First-principles data

| Compound | Case | Method | Remark | Result |
|---|---|---|---|---|
| a-SiOₓ (x = 1.75, Si<sub>40</sub>O<sub>70</sub> model) | one NH3 molecule, at one cell's lowest site, centred 2.29 Å from the nearest atom of the undisturbed glass, closest contact H to O 1.94 Å, at rest | r2SCAN+rVV10 | the glass is a bond-switching model | 7th highest harmonic frequency from the guest-only partial Hessian 790 cm^-1; 8th highest harmonic frequency from the guest-only partial Hessian 760 cm^-1; 9th highest harmonic frequency from the guest-only partial Hessian 400 cm^-1; 10th highest harmonic frequency from the guest-only partial Hessian 260 cm^-1; 11th highest harmonic frequency from the guest-only partial Hessian 230 cm^-1; 12th highest harmonic frequency from the guest-only partial Hessian 220 cm^-1 |
| amorphous Y2Si2O7 | one H2 molecule, at one cell's lowest site, centred 2.52 Å from the nearest atom of the undisturbed glass, closest contact H to O 2.38 Å, at rest | r2SCAN+rVV10 | a learned potential made the glass | highest harmonic frequency of the guest (host atoms fixed) 4280 cm^-1; 2nd highest guest harmonic frequency in the frozen-host approximation 720 cm^-1; guest harm. vib. freq. (3rd highest, glass fixed) 560 cm^-1; 4th highest harmonic frequency from the guest-only partial Hessian 390 cm^-1; 5th highest harmonic frequency from the guest-only partial Hessian 330 cm^-1; 6th highest harmonic frequency from the guest-only partial Hessian 210 cm^-1 |
| TiSi<sub>2</sub>O<sub>6</sub> in non-crystalline form | one CO molecule, at one cell's bottleneck, in a ring of 1 Ti, 7 Si and 8 O atoms, centred 1.7 Å from the nearest atom of the undisturbed glass, closest contact O to O 2.58 Å, at the transition state | r2SCAN+rVV10 | a learned potential made the glass | highest harmonic frequency of the guest (host atoms fixed) 2150 cm^-1; 2nd highest guest harmonic frequency in the frozen-host approximation 280 cm^-1; guest harm. vib. freq. (3rd highest, glass fixed) 250 cm^-1; 4th highest harmonic frequency from the guest-only partial Hessian 220 cm^-1; 5th highest harmonic frequency from the guest-only partial Hessian 210 cm^-1 |